DFT results

Within HSE06 + SOC, conduction electrons in 27R-SiC is found to have a Seebeck coefficient S at T = 900 K and doping concentration 1e+18 cm⁻³ of -606 uV/K, a Seebeck coefficient S at T = 900 K and doping concentration 1e+19 cm⁻³ of -408 uV/K, a Seebeck coefficient S at T = 900 K and doping concentration 1e+20 cm⁻³ of -214 uV/K and a Seebeck coefficient S at T = 900 K and doping concentration 1e+21 cm⁻³ of -88 uV/K. Within r²SCAN + SOC, p-type carriers in ZnSrSb2 (Pnma) (remark: The undoped crystal's own electrons and holes change the coefficient by 10 μV/K or more up to 10²⁰ per cm³ at 300 K, up to 10²⁰ at 600 K and up to 10²¹ at 900 K, and the second set's often at heavier doping and lower temperature too. Those values, of which some even have their sign reversed, hang on the overlap, and on giving electrons and holes the same relaxation time. r2SCAN can close a real gap) is found to have a Seebeck coefficient S at T = 900 K and doping concentration 1e+20 cm⁻³ of 5 uV/K. P-type carriers in Sn2Sb2Te4S (P-3m1) was studied in HSE06 + SOC, where its Seebeck coefficient S at T = 900 K and doping concentration 1e+18 cm⁻³ equals 48 uV/K and its Seebeck coefficient S at T = 900 K and doping concentration 1e+21 cm⁻³ equals 94 uV/K. Holes in Sc2Rh5AlB2 (P4/mbm) was studied in r²SCAN + SOC (remark: The undoped crystal's own electrons and holes change the coefficient by 10 μV/K or more up to 10²¹ per cm³ at 300 K, up to 10²¹ at 600 K and up to 10²¹ at 900 K, and the second set's often at heavier doping and lower temperature too. Those values hang on the overlap, and on giving electrons and holes the same relaxation time. r2SCAN can close a real gap), where its Seebeck coefficient S at T = 900 K and doping concentration 1e+18 cm⁻³ equals 32 uV/K, its Seebeck coefficient S at T = 900 K and doping concentration 1e+19 cm⁻³ equals 32 uV/K, its Seebeck coefficient S at T = 900 K and doping concentration 1e+20 cm⁻³ equals 33 uV/K and its Seebeck coefficient S at T = 900 K and doping concentration 1e+21 cm⁻³ equals 36 uV/K.